First-principles data

wurtzite aluminum nitride in P6<sub>3</sub>mc, #186, H-Zn pair (H<sub>i</sub>–Zn<sub>Al</sub>), charge -1, spin 1/2, about Cs symmetry, nucleus: Al with 4 N at 1.87 to 1.90 Å, 4.0 Å from the atom with the most spin
functional: DD-PBE0 on HSE06 geometries
remark: this charge is never the stable one
²⁷Al nuclear quadrupole coupling constant (NQCC): 1.95 MHz
site spin magnetisation (Voronoi-cell integration): 0.011 electrons

θ-aluminum oxide, vacancy-N pair (V<sub>Al</sub>–N<sub>O</sub>), charge -2, spin 1, on the Al site with 4 O at a mean 1.77 Å and the O site with 3 Al at a mean 1.83 Å, about Cs symmetry, nucleus: Al with 5 O at 1.84 to 2.09 Å and 1 N at 1.93 Å, 1.93 Å from the atom with the most spin, mean of 2 alike
functional: hybrid DFT (HSE06)
²⁷Al nuclear quadrupole coupling constant (NQCC): -4.17 MHz
asymmetry of the EFG tensor: 0.84
site spin magnetisation (Voronoi-cell integration): 0.008 electrons
l = 0 projected spin population in the atom's PAW sphere: -0.002 electrons
integrated d spin density inside the atomic PAW sphere: 0.005 electrons